Calculated properties

HSE06 gives Si DB with Si_2O backbonding near the interface of HfO2/SiO2/Si(001) (0.6 Å below the upper SiO2/Si(001) interface (interface 1), in the Si) (remark: one site in one model; one charge is only metastable; this method failed its lab check) a transition level above valence band of Si (0/-1) of 1.35 eV.
HISS predicts that an N vacancy near the interface of Si4O5N2 on Si(001) (0.1 Å into the amorphous Si4O5N2 from interface 2, at a site bonded to 3 Si) (remark: one site in one model; the defect moves or rebonds away from this site; includes a wider rearrangement of the stack; the same calculation in HSE06 missed its lab check) has a transition level above valence band of Si (+1/-1) of 1.19 eV.
HSE06 gives a regular Si-Si bond with added F near the interface of SiO2 on Si(001) (z = 0.2 Å into amorphous SiO2, with z = 0 at interface 2) (remark: one site in one model; the passivant doesn't stay bonded at the defect; this method missed its lab check) a transition level above valence band of Si (+1/-1) of 0.63 eV.
HSE06 predicts that an O vacancy near the interface of Hf0.5Zr0.5O2/SiO2 on Si(001) (2.8 Å into the amorphous Hf0.5Zr0.5O2 from interface 3, the second interface of SiO2 with Hf0.5Zr0.5O2, at a site bonded to 1 Hf + 3 Zr) (remark: one site in one model; a metastable level; the defect moves or rebonds away from this site; a lower structure may be missing; this method missed its lab check) has a transition level above valence band of Si (+2/+1) of 1.09 eV, a transition level below conduction band of Si (+2/+1) of 0.04 eV, a transition level above valence band of amorphous Hf0.5Zr0.5O2 (+2/+1) of 4.33 eV, a transition level below conduction band of amorphous Hf0.5Zr0.5O2 (+2/+1) of 0.97 eV, a transition level above valence band of amorphous SiO2 (+2/+1) of 4.95 eV and a transition level below conduction band of amorphous SiO2 (+2/+1) of 2.53 eV.
TASK predicts that interstitial H near the Si(001)/Si2N2O interface (4.5 Å inside a-Si2N2O from interface 2, coordinated by 1 N (q = +1) or 2 Si (q = -1)) (remark: one site in one model; one charge is only metastable; the same calculation in HSE06 missed its lab check) has a transition level above valence band of Si (0/-1) of -0.64 eV.
TASK gives interstitial H near the interface of HfO2 on Si(001) (6.9 Å into the amorphous HfO2 from interface 2, the lower (001) face of Si against HfO2, bonded to 1 O at charge +1, bonded to 2 Hf at charge -1) (remark: one site in one model; the same calculation in HSE06 missed its lab check) a transition level above valence band of Si (+1/-1) of 0.93 eV.
HSE06 gives V_N defect in the interface region of Si3N4 on Si(001) (z = 3.3 Å into a-Si3N4 (z = 0 at interface 2), bonding neighbors: 3 Si) (remark: one site in one model; this method missed its lab check) a transition level above valence band of Si (0/-1) of 0.00 eV, a transition level below conduction band of Si (0/-1) of 1.13 eV, a transition level above valence band of amorphous Si3N4 (0/-1) of 1.51 eV and a transition level below conduction band of amorphous Si3N4 (0/-1) of 2.94 eV.